DFT results

Q: What does MS1 give for orthorhombic V₃Ir₅ (Amm2, no. 38)?
A: The formation enthalpy is -0.56 eV atom⁻¹.